Simulation summary

When the Σ75 (7-51)[11-2] symmetric tilt grain boundary in CsCl-type RhAl is calculated with GGA-PBEsol (remark: not checked against measurements), the work of separation is 2.98 J m-2.
When the Σ61 (11 1 0)[001] symmetric tilt grain boundary in bcc W is calculated with r2SCAN meta-GGA (remark: not checked against measurements), the work of separation is 6.82 J m-2.
We ran RPBE on the Σ31 (651)[-111] symmetric tilt grain boundary in fcc Al (remark: not checked against measurements) and found that its work of separation is 1.41 J m-2.
When the Σ31 (7-32)[11-2] symmetric tilt grain boundary in bcc Ta is calculated with GGA-PBEsol (remark: not checked against measurements), the work of separation is 4.62 J m-2.
We ran HSE06 hybrid DFT on the Σ15 (5-12)[11-2] symmetric tilt grain boundary in diamond-cubic Ge (remark: not checked against measurements; may depend on the cell's size) and found that its work of separation is 1.56 J m-2.
We ran RPBE on the [1-10]-axis Σ3 (552)/(112) asymmetric tilt CSL boundary in Mo (bcc) (remark: not checked against measurements) and found that its work of separation is 3.84 J m-2.
When the Σ51 (117)[1-10] symmetric tilt coincidence site lattice boundary in fcc Au is calculated with r2SCAN meta-GGA (remark: not checked against measurements), the work of separation is 1.72 J m-2.
We ran r2SCAN meta-GGA on the Σ65 (740)[001] symmetric tilt grain boundary in diamond-cubic Si (remark: not checked against measurements) and found that its work of separation is 2.62 J m-2.
When hcp Ru (33-64)[1-100] symmetric tilt grain boundary is calculated with r2SCAN meta-GGA (remark: not checked against measurements; a lower structure may exist; may depend on the cell's size), the work of separation is 5.08 J m-2.
When the fcc Ir(111) / 12.1 S atoms per nm² / fcc Ir(111) junction (listed from the bottom up, close-packed rows parallel, the two leads aligned) is calculated with GGA-PBEsol (remark: the same calculation in r2SCAN missed its lab check; an idealized interface), the W_sep (weakest cleavage plane) is 0.30 J m-2.
We ran RPBE on Si-terminated fluorite NiSi2(111) joined to a like-terminated fluorite NiSi2(111) slab through 8 × 10¹⁴ atoms cm⁻² of carbon (stacking from bottom to top, close-packed rows parallel, leads aligned) (remark: the same calculation in r2SCAN missed its lab check; an idealized interface; a lower structure may exist) and found that its W_sep (weakest cleavage plane) is 1.54 J m-2.
We ran GGA-PBEsol on the Σ37 (610)[001] symmetric tilt grain boundary in rock-salt TiN (remark: not checked against measurements; the work of separation may be too high; may not be converged) and found that its work of separation is 1.43 J m-2.
We ran r2SCAN meta-GGA on the (11-24)-twin boundary in WC-prototype TaN (remark: not checked against measurements) and found that its work of separation is 3.84 J m-2.
We ran r2SCAN meta-GGA on the Cl-decorated interface (7.1 Cl/nm²) between two (110)-oriented C11b MoSi2 crystals (written bottom/top, parallel close-packed rows) (remark: this method missed its lab check; an idealized interface) and found that its W_sep (weakest cleavage plane) is 0.55 J m-2.
We ran GGA-PBEsol on the Σ3 (331)/(5 5 11)[1-10] asymmetric tilt grain boundary in fcc Rh (remark: not checked against measurements) and found that its work of separation is 4.96 J m-2.
We ran r2SCAN meta-GGA on the Σ19 (331)[1-10] symmetric tilt grain boundary in rock-salt ZrN (remark: not checked against measurements) and found that its work of separation is 3.09 J m-2.
When the (301) twin boundary in MnP-type NiSi is calculated with r2SCAN meta-GGA (remark: not checked against measurements), the work of separation is 4.03 J m-2.
We ran r2SCAN meta-GGA on the Σ5 (310)[001] symmetric tilt grain boundary in rock-salt TaC (remark: not checked against measurements) and found that its work of separation is 2.44 J m-2.
We ran GGA-PBEsol on a Σ17 (223)/[1-10] symmetrical tilt boundary in FCC Ag (remark: not checked against measurements; a lower structure may exist) and found that its work of separation is 1.74 J m-2.
We ran RPBE on the CsCl-type NiAl(110) / 6.9 C atoms per nm² / CsCl-type NiAl(110) junction (listed from the bottom up, close-packed rows parallel) (remark: the same calculation in r2SCAN missed its lab check; an idealized interface; a lower structure may exist) and found that its W_sep (weakest cleavage plane) is 2.11 J m-2.
When the [1-10] STGB Σ99(557) of fcc-Cu is calculated with r2SCAN meta-GGA (remark: not checked against measurements; a lower structure may exist; the work of separation may be too high; may not be converged; the cut leaves faces that lie above the crystal's plain ones; may depend on the cell's size), the work of separation is 3.03 J m-2.
When the Σ17 (530)[001] symmetric tilt grain boundary in diamond-cubic C is calculated with r2SCAN meta-GGA (remark: not checked against measurements), the work of separation is 7.88 J m-2.
We ran r2SCAN meta-GGA on the Mo-terminated A15 Mo3Al(001) / 8.2 F atoms per nm² / AlMo2-terminated A15 Mo3Al(001) junction (written bottom/top, parallel close-packed rows) (remark: this method missed its lab check; an idealized interface; it has moments that may be an artifact; a lower structure may exist) and found that its W_sep (weakest cleavage plane) is 2.13 J m-2.
When the rutile SnO2 STGB with boundary plane (221) and tilt axis [1-10] is calculated with HSE06 hybrid DFT (remark: not checked against measurements; the cut leaves faces that lie above the crystal's plain ones), the work of separation is 1.86 J m-2.